Computed values

## orthorhombic Ge₅RuO₁₂ (space group Cmmm, orthorhombic)
r2SCAN results
net magnetization: 0.00 μB/atom

## tetragonal Mn₂ZnGaGe₂ (space group P4mm, tetragonal)
r2SCAN results
net magnetization: 1.09 μB/atom

## orthorhombic InSbO₄ (indium antimonate) (space group Cmmm, orthorhombic)
r2SCAN+rVV10 results
net magnetization: 0.00 μB/atom

## ZnCoO2 (space group I-42d)
r2SCAN+U results
net magnetization: 0.00 μB/atom